Calculated properties

- CH$_{3}$CHNCH$_{3}$* → CH$_{3}$CNCH$_{3}$* + H* on Al/Cu-terminated θ-CuAl$_{2}$(101): RPBE//rev-vdW-DF2 (remark: not checked against measurements) reaction energy (each species adsorbed separately) 0.05 eV
- wurtzite gallium nitride, pair made of a Be interstitial defect and a Li atom occupying a Ga lattice site, total magnetic moment 1 μB for q = +1 and 0 μB for q = 0: HISS (remark: it has rearranged away from the named sites; the same atoms are lower as another defect; such values missed their lab check) relaxation energy (charge +1, from the geometry of charge 0) 0.76 eV, Huang Rhys factor (charge +1, from the geometry of charge 0) 19, effective phonon energy (charge +1, along the +1/0 configuration coordinate) 35 meV, relaxation energy (charge 0, from the geometry of charge +1) 0.83 eV, Huang Rhys factor (charge 0, from the geometry of charge +1) 20, effective phonon energy (charge 0, along the +1/0 configuration coordinate) 38 meV